First-principles data

Crystal  Space group  Case  Functional  Remark  Result
tetragonal IrCuO₄  I4₁md  -  LAK  -  DOS within ~0.4 eV of EF 0.543 states/eV per atom
rhombohedral ordered Mo₁.₅W₀.₅O₃  R3  -  HSE  doubtful: it includes the strain energy of another functional's geometry  energy relative to the composition-weighted average of Mo₂O₃ and W₂O₃ in their R3̄c forms -8.880 meV per atom
orthorhombic SnIn₂GeP₄  Fmm2  neutral phosphorus vacancy (VP) (site 1 of 2), 32-atom cell, from the pure elements  DFT-LDA  doubtful: it includes the strain energy of another functional's geometry  E_f 0.4 eV
hexagonal Nb₂PtGa₃  P6₃/mmc  neutral niobium vacancy (VNb), 36-atom cell  HSE  -  DOS within ~0.4 eV of EF 0.324 states/eV per atom
monoclinic Mg₆CdZnO₈  C2/m  neutral oxygen vacancy (VO) (site 2 of 4), 32-atom cell  HSE  -  calculated largest gap near EF 2.861 eV; calculated HOMO-LUMO gap 2.861 eV
Cd2SeS  Cmmm  -  GGA-PBEsol  -  calculated Eg 0.9 eV
tetragonal TiNb₃C₂N₂  I4/mmm  neutral niobium vacancy (VNb) (next to 4 C and 2 N), 32-atom cell  GGA-PBEsol  -  DOS within ~0.4 eV of EF 0.340 states/eV per atom
(112̄0)-oriented rhombohedral CdAl₄Sb₄S surface  R3m  8.7 Å film  HSE  -  surface energy 0.5 J m⁻²
trigonal Ti₆Si₂CF₆  P3̄1m  -  rev-vdW-DF2  -  ΔEf -1.9 eV per atom
hexagonal CaCu₂Ga₃  P6/mmm  gold substituting for copper (AuCu), 1 in 12  GGA-PBEsol  -  substitutional energy -0.3 eV
cubic Fe₆GaGe  Fm3̄m  -  LAK  -  net magnetization 1.9 μB/atom
monoclinic MnSe₂O₅  C2/c  -  GGA-PBEsol  -  net magnetization 0.6 μB/atom